{"formula": "BInN2(110) surface", "sg": "I-42d, no. 122", "case": "4.8-Å-thick slab", "xc": "MGGAC", "calculated E_g^dir [eV]": 1.153}
{"formula": "Mo3Nb4V2", "sg": "P-3m1, no. 164", "xc": "LDA", "electronic density of states near the Fermi level (within about 0.2 eV) [states/eV per atom]": 1.027}
{"formula": "As3K2Mo3", "sg": "P-6m2, no. 187", "case": "Ge dopant on an As site (site 1 of 2), sublattice concentration 1/12", "xc": "r2SCAN+D3(BJ)", "electronic density of states near the Fermi level (within about 0.4 eV) [states/eV per atom]": 0.482}
{"formula": "Cu3Ga3Rh(0001) surface", "sg": "P6_3/m, no. 176", "case": "4.1-Å-thick slab", "xc": "r²SCAN", "mean NN distance [Å]": 2.507, "separation of the film's two opposite outermost atomic planes [Å]": 2.510, "minimum atomic pair distance r_min [Å]": 2.505}
{"formula": "NbRh3", "sg": "Pm-3m", "case": "(311) surface, 4.6 Å film", "xc": "r²SCAN", "mean NN distance [Å]": 2.512, "separation of the film's two opposite outermost atomic planes [Å]": 3.237, "minimum atomic pair distance r_min [Å]": 2.475}
{"formula": "Rh5SiZn4", "sg": "P4/mmm, no. 123", "xc": "EV93", "electronic density of states near the Fermi level (within about 0.2 eV) [states/eV per atom]": 0.402}
{"formula": "AgLa2Si", "case": "film with its surfaces parallel to the (010) planes, with a thickness of about 9 Å, orientation given in the ordered crystal's own axes", "xc": "GGA-PBEsol", "work function [eV]": 2.96}
{"formula": "CdInAlSe4", "sg": "I-4", "case": "Cl substituting for Se, 1 in 20", "xc": "DD-RSH-CAM", "calculated max. energy gap near E_F [eV]": 1.671, "maximum spin magnetic moment on a single atom [μ_B]": 0.219}
{"formula": "Rb2Na2Pb4SbAs3", "sg": "Cm", "xc": "r²SCAN", "ΔH_f [eV per atom]": -0.41}
{"formula": "B2CSc", "sg": "Pmma, no. 51", "case": "N dopant on a C site, sublattice concentration 1/8", "xc": "LDA", "electronic density of states near the Fermi level (within about 0.4 eV) [states/eV per atom]": 0.253}
{"formula": "O7Sn2Sr3", "sg": "Cmcm, no. 63", "case": "Si dopant on a Sn site, with 12.5% silicon", "xc": "DD-r2SCANH", "calculated max. energy gap near E_F [eV]": 5.350, "calculated E_LUMO − E_HOMO [eV]": 5.350}
{"formula": "SScZr(100) surface", "sg": "P4/nmm, no. 129", "case": "3.6-Å-thick slab", "xc": "r2SCAN+SOC", "electronic density of states near the Fermi level (within about 0.2 eV) [states/eV per atom]": 0.843}